Calculated properties

- added Ni atom in a-ZrO2, +3 charge state, Fermi level at the middle of the gap, averaged over supercells using the most stable site in each: r²SCAN+rVV10 on r²SCAN geometries (remark: not checked against measurements; a learned potential made the glass) solution energy referenced to bulk Ni 1.22 eV, dissolution energy with respect to a free Ni atom -3.63 eV
- shorted capacitor of polar (Pca21) Hf0.5Zr0.5O2 (001) on Ti-ended TiN(111) and under Ta-ended TaN(111), 8 cation planes thick, ordered alloy, rock-salt TiN and rock-salt TaN strained to fit the film, abrupt single-domain model, polarization counted from cubic fluorite, polarized toward the top interface: LDA on r²SCAN+rVV10 geometries (remark: the same calculation in HSE06 missed its lab check) electron injection barrier at the electrode from which the polarization points away 0.80 eV, E_C − E_F at the interface that the polarisation points towards 1.52 eV, φ_Bp at the interface where P points from the electrode into the film 3.21 eV, p-type SBH (polarization into the interface) 2.48 eV
- (101) surface of α-cristobalite SiO2 with a single-silanol density of 4.9 nm⁻², etch step (*O)3Si(CH3) + HCl(g) → (*O)3SiCl + CH4(g) (HCl replacing CH3), cell area 1.63 nm²: HSE06-D3(BJ)//r²SCAN+rVV10 with a CCSD(T) cluster correction (remark: r2SCAN+rVV10 missed its lab check on barriers) forward barrier from the adsorbed state 2.32 eV
- MgZnSe2 [P-4m2], Ge on Se's site, an ordered alloy, with the pure elements as reservoirs: rev-vdW-DF2 with HSE06 band edges (remark: not checked against measurements) E_form (E_F at midgap) 3.98 eV, energetically most favorable charge state, Fermi level halfway between VBM and CBM 0.00 e
- MgO [Fm-3m], Li on Mg's site next to Ti on Mg's site, charge +1, atom: Li with 6 O at 2.06 to 2.25 Å, part of the defect: HSE06 ΔSCF on r²SCAN geometries (remark: such values missed their lab check, which had only other elements) Li 1s core-level shift with respect to Li_Mg in the -1 charge state 0.84 eV
- monoclinic hafnium oxide, barium–vacancy defect pair (Ba_Hf–V_O), charge +1, spin 1/2, on the O site with 3 Hf at a mean 2.08 Å, about C1 symmetry, nucleus: O with 3 Hf at 2.05 to 2.18 Å and 1 O at 2.31 Å, 2.31 Å from the atom with the most spin: DD-PBE0 on HSE06 geometries (remark: this charge is never the stable one) ¹⁷O isotropic hyperfine coupling constant -38.4 MHz, ¹⁷O dipolar hyperfine coupling T (A∥ = a_iso + 2T) -39.4 MHz, ¹⁷O quadrupolar coupling constant C_Q -3.38 MHz, spin-up minus spin-down electron count in the atom's Voronoi cell 0.237 electrons
- CH2OH* → CHOH* + H*, Al/Cu-terminated θ-CuAl2(101): RPBE//rev-vdW-DF2 transition-state energy relative to the adsorbed reactant 1.43 eV
- gas-phase protolysis MoCp2Cl2 + N2H4 → Mo(NH2NH)Cp2Cl + HCl: r²SCAN-D4//ωB97X-D3(BJ) (remark: the same calculation in ωB97M-V missed its lab check on transition metals' reaction enthalpies) enthalpy of reaction at 298 K 61.8 kJ/mol
- reaction MoCp2Cl2* + BH2* → MoCp2Cl* + BH2Cl* on Mo(110): harmonic transition-state theory on RPBE//rev-vdW-DF2 (remark: an adsorbate's ring lies on the surface, and has nearly left its metal; further bonds break past the saddle) base-10 logarithm of the per-site reverse rate constant in s⁻¹ at 300 °C and unit coverages -10.9
- zinc-blende ZnS [F-43m], gold interstitial, atoms exchanged with reservoirs of the pure elements: rev-vdW-DF2 with HSE06 band edges (remark: a lower state may be missing; not checked against measurements) E_form (E_F at midgap) 2.71 eV, energetically most favorable charge state, Fermi level halfway between VBM and CBM 1 e
- MoSi2 [I4/mmm], Pd migration by the vacancy mechanism, on Mo's site, paired with a vacancy of Mo: RPBE on r²SCAN geometries (remark: not checked against measurements; may not be converged with the cell's size) solute–vacancy binding enthalpy at 0 K (positive when the pair is bound) 0.25 eV
- bixbyite In2O3 [Ia-3], vanadium (V, which isn't a vacancy) on In's site, charge 0, spin 1, on the In site with 6 O at a mean 2.19 Å, about C2 symmetry, nucleus: In with 6 O at 2.16 to 2.21 Å, 3.34 Å from the atom with the most spin, mean of 2 alike: r²SCAN on HSE06 geometries (remark: the isotropic part lacks core polarization) isotropic part of the ¹¹⁵In hyperfine interaction 84.2 MHz, ¹¹⁵In dipolar hyperfine coupling T (A∥ = A_iso + 2T) 0.85 MHz